[r2SCAN with semicore states] amorphous InGaZnO4, In atom (bonded to 4 O at 2.06 to 2.10 Å), defect-free, quenched sample 7 (remark: such values missed their lab check, which had only other elements; a learned potential made the glass; the sign means little, as η is near 1): ¹¹⁵In C_Q = -199 MHz